{"formula": "a-InGaZnO (In:Ga:Zn = 5:1:3)", "case": "O atom (bonded to 3 In and 1 Zn at 1.90 to 2.36 Å), pristine structure from quench run 6", "xc": "HSE06 on r²SCAN geometries", "remark": "such values missed their lab check; a learned potential made the glass", "¹⁷O quadrupole coupling C_Q (eQV_zz/h) [MHz]": -2.45}
{"formula": "a-Ga-Zn-O (cation ratio Ga:Zn = 5:1)", "case": "22 O atoms (those within 4 Å of the defect) at an O vacancy with one H 3.9 Å away (charge -1; as H on metal; the missing O was bonded to 2 Ga and 2 Zn; the metals nearest to the vacant site are Ga at 1.4 Å, Ga at 1.7 Å, Ga at 2.1 Å, Ga at 3.0 Å and Ga at 3.6 Å)", "xc": "r2SCAN", "remark": "not checked against measurements; a learned potential made the glass; metals trap two of the electrons; without the cell's charged background, about 0.2 eV higher per unit of positive charge", "average O 1s XPS binding-energy shift (initial-state approximation, referenced to the same atoms without the defect) [eV]": -0.13}
{"formula": "amorphous TiSi2O6", "case": "one HCl molecule, at one cell's bottleneck, in a ring of 1 Ti, 7 Si and 8 O atoms, centred 1.76 Å from the nearest atom of the undisturbed glass, closest contact H to O 1.69 Å", "xc": "transition-state theory on r²SCAN+rVV10", "remark": "not checked against measurements; a learned potential made the glass; bonds of the glass change; for the intact gas, which may also react with the glass; counted from a lower form of the glass; uncertain by an order of magnitude or more; a real film may be far more permeable", "base-10 logarithm of the gas permeability of that cell in mol/(m·s·Pa) at 200 °C in the dilute limit": -40.5, "base-10 logarithm of the gas permeability of that cell in mol/(m·s·Pa) at 400 °C in the dilute limit": -33.2, "base-10 logarithm of the gas permeability of that cell in mol/(m·s·Pa) at 900 °C in the dilute limit": -25.6}
{"formula": "splitting of surface-bound N₂H₄ into 2 surface-bound NH₂ fragments on the (101̄5) face of ruthenium already carrying 5.9 C₂H₅ per square nanometer", "case": "surface cell area 1.35 nm²", "xc": "harmonic transition-state theory on RPBE//rev-vdW-DF2", "remark": "the layer has a lower arrangement that the search missed; the layer rearranges into a higher form than its reference, and a lower one may exist; the search may have missed a lower arrangement of the layer; the reactant is unbound in this method, so this means little", "200 °C forward rate constant, log10(k/s⁻¹)": 5.2, "300 °C forward rate constant, log10(k/s⁻¹)": 6.5, "400 °C forward rate constant, log10(k/s⁻¹)": 7.4}
{"formula": "nickel monosilicide", "sg": "Pnma", "case": "randomly distributed Mg_Si substitutional defects, defect-to-lattice-site ratio 3.1:100, corresponding to 6% of the silicon positions", "xc": "PBEsol", "minimum Mg–Mg nearest-neighbor distance [Å]": 2.83, "shortest Mg–Si distance [Å]": 2.63, "shortest Mg–Ni distance [Å]": 2.36, "minimum Si–Si nearest-neighbor distance [Å]": 2.53, "shortest Si–Ni distance [Å]": 2.19, "minimum Ni–Ni nearest-neighbor distance [Å]": 2.48}
{"formula": "interfacial As dangling bond backed by three Ga, with F added, in HfO₂/GaAs(110)", "case": "depth 1.1 Å in GaAs, interface 2 = lower (110) GaAs face meeting HfO₂", "xc": "r2SCAN", "remark": "one site in one model; the site was built around H, so may be tight; a lower structure may be missing; the passivant also bonds to other atoms; a nearby site is lower; a lower state of another sort isn't counted; not checked against measurements", "dissociation energy for release of a free F atom, defect charge q = 0 in both initial and final states [eV]": 3.23}
{"formula": "layered hexagonal (held flat) GaN with Mg on 16.7% of the cation sites and Ta on 8.33% of the cation sites", "case": "stress-free, one quasi-random Ga36Mg8Ta4N48 cell", "xc": "PBEsol", "remark": "not checked against measurements", "energy relative to the wurtzite-type (B4) structure [meV per formula unit]": 300.4}
{"formula": "bare Ni(111) surface", "case": "surface Ni atom (bonded to H and 9 Ni; level with the adsorbate-free surface's top heavy atom; one of 2 alike) beside reacted EtSH (split into C2H5S (on Ni) and H (on Ni)), coverage = 1.20/nm2", "xc": "r²SCAN ΔSCF on r²SCAN+rVV10 geometries", "remark": "its lab check passed, but had no case like this; its calibration, in a metal, may not carry over; other products may be lower; about the mean of a spin-split line", "BE(Ni 2p3/2) relative to the Fermi edge with single-line experimental calibration [eV]": 851.95}
{"formula": "monoclinic HfO2", "sg": "P21/c", "case": "Ca on Hf's site next to Ta on Hf's site, charge -2, spin 1/2, about C1 symmetry, nucleus: Hf with 7 O at 2.04 to 2.24 Å, 3.58 Å from the atom with the most spin", "xc": "DD-PBE0 on HSE06 geometries", "remark": "hardly checked against measurements for such a metal; the isotropic part lacks core polarization", "isotropic component of the ¹⁷⁷Hf hyperfine tensor [MHz]": 5.79, "dipolar ¹⁷⁷Hf hyperfine coupling constant T (A∥ = a_iso + 2T) [MHz]": -0.24}
{"formula": "hydroxylated anatase TiO₂(001) surface with a terminal OH density of 4.7 nm⁻²", "case": "reaction O-Ti(OEt)3* + H2O → O-Ti(OH)(OEt)2* + EtOH (co-reactant's ligand exchange; following O-H* + Ti(OEt)4 → O-Ti(OEt)3* + EtOH; the grafted Ti is bonded to one O and one OH of the surface), 1.28 nm² surface cell", "xc": "r²SCAN+rVV10", "remark": "not checked against measurements", "ΔE_ads before reaction (negative if bound) [eV]": -0.66, "energy change on going from the separated reactants to the separated products [eV]": 0.26, "reaction energy to the adsorbed product state, referenced to the separated reactants, before desorption [eV]": -0.55, "product desorption energy [eV]": 0.81}
{"formula": "dication [Hf(C₁₀H₁₄N₂O₈)(H₂O)₂]²⁺ in water", "case": "square antiprismatic, singlet, ligand bound by 2 amine N and 4 carboxyl O, protonated at carboxyl O ×2; ligand, in any protonation state: ethylenediaminetetraacetate", "xc": "B3LYP-D4/C-PCM with no outer waters", "internuclear distance between the most positively charged H and the O bonded to it [Å]": 0.980, "zero-point vibrational energy (ZPVE) [kJ mol⁻¹]": 824.3, "number of atoms coordinated to Hf": 8}
{"formula": "zinc blende gallium phosphide", "sg": "F4̄3m", "case": "pair made of a substitutional silicon impurity at the gallium site and a substitutional silicon impurity at the gallium site (Si_Ga–Si_Ga), charge 0, Cs symmetry, local vibrational mode: the 3rd highest of 6", "xc": "RPBE at r²SCAN's lattice", "remark": "the structure may be metastable in r2SCAN", "harmonic frequency calculated in the 64-atom host supercell with one k-point [1/cm]": 475}